Computed values

Q: What does transition-state theory on optB88-vdW//r²SCAN+rVV10 give for MoO2Cl2 adsorbed on a full inhibitor layer of aniline (bound by aniline + OH* → C6H6N* + H2O; 4.3 per nm²), less one molecule per cell, on a-InGaZnO4 with a surface OH coverage of 6.9 per nm² (in-plane cell area 1.16 nm², pressure of the gas 10 Pa) (remark: not checked against measurements; one patch of a glass that a learned potential made; the slab has a lower form; with estimated vibrations)?
A: The log10(equilibrium coverage) of the molecularly adsorbed species at 400 °C, as a fraction of sites and with reactions neglected is -5.6.

Task: estimate the r²SCAN+rVV10 result for the band of the antisymmetric Si-O stretch of O bonded to C and Si (mixed with the skeletal bend at Si bonded to C and three O; one mode per cell) at the reacting site after the step O-H* + Si(nPr)(OMe)3 → O-Si(nPr)(OMe)2* + MeOH on alpha-cristobalite SiO2 (101) surface carrying 4.9 × 10¹⁴ single silanols/cm² (simulation cell of 1.6 nm²) (remark: the product may have lower forms).
Answer: bond length averaged over the stretching bonds 1.641 angstrom, Cartesian spring constant between the bonded atoms along the internuclear axis 23.6 eV/Å² and portion of the band attributable to the stated motion 31 %